Computed values

crystal & space group & system & theory & longitudinal elastic stiffness given to AMSET [GPa] \\
\hline
orthorhombic HgAsP & C222$_{1}$ & temperature: 600, bands: hse06, carriers: holes, doping: 19 & strained cells' stresses (r2SCAN+rVV10) & 55 \\
hexagonal SnSb$_{2}$Te$_{4}$ & P6$_{3}$mc & temperature: 600, bands: hse06, carriers: holes, doping: 19 & strained cells' stresses (r2SCAN+rVV10) & 59 \\
cubic Sn$_{17}$Ge$_{6}$ & I$\bar{4}$3m & temperature: 300, bands: hse06, carriers: holes, doping: 19 & strained cells' stresses (r2SCAN) & 75 \\
rhombohedral ScTlSe$_{2}$ & R$\bar{3}$m & temperature: 900, carriers: electrons, doping: 19 & DFT (r2SCAN) & 86 \\
rhombohedral Bi$_{2}$Te$_{3}$ & R$\bar{3}$m & temperature: 600, bands: hse06, carriers: holes, doping: 19 & strained cells' stresses (r2SCAN+rVV10) & 54 \\
tetragonal SrTl$_{4}$Te$_{3}$ & I4/mcm & temperature: 600, bands: hse06, carriers: holes, doping: 19 & strained cells' stresses (r2SCAN) & 45 \\
Sn5SeS4 & Cmc21 & temperature: 600, bands: hse06, carriers: holes, doping: 19 & strained cells' stresses (r2SCAN) & 42 \\
orthorhombic InBiSe & Pnma & temperature: 600, bands: hse06, carriers: electrons, doping: 19 & strained cells' stresses (r2SCAN+rVV10) & 52 \\
rhombohedral BiPbTe$_{4}$ & R$\bar{3}$m & temperature: 600, bands: hse06, carriers: holes, doping: 19 & strained cells' stresses (r2SCAN+rVV10) & 53 \\
rhombohedral Bi$_{2}$GeTe$_{4}$ & R$\bar{3}$m & temperature: 600, bands: hse06, carriers: holes, doping: 19 & strained cells' stresses (r2SCAN+rVV10) & 62 \\
orthorhombic HfAl$_{2}$O$_{5}$ & Cmcm & temperature: 300, carriers: holes, doping: 19 & DFT (r2SCAN) & 291 \\
monoclinic ordered SnTe$_{0.2}$S$_{0.8}$ & Cc & temperature: 600, bands: hse06, carriers: holes, doping: 19 & strained cells' stresses (r2SCAN) & 37 \\
cubic Y$_{2}$Lu$_{2}$C$_{3}$ & I2$_{1}$3 & temperature: 600, bands: hse06, carriers: holes, doping: 19 & strained cells' stresses (r2SCAN) & 127 \\
orthorhombic ordered Mg$_{0.5}$Cd$_{0.5}$Sb$_{2}$ & F222 & temperature: 600, bands: hse06, carriers: holes, doping: 19 & strained cells' stresses (r2SCAN+rVV10) & 57 \\
BaSrAuSb & P4/nmm & temperature: 300, bands: hse06, carriers: holes, doping: 19 & strained cells' stresses (r2SCAN) & 66 \\
cubic BiCs$_{3}$ & Fm$\bar{3}$m & temperature: 300, bands: hse06, carriers: electrons, doping: 19 & strained cells' stresses (r2SCAN+rVV10) & 19 \\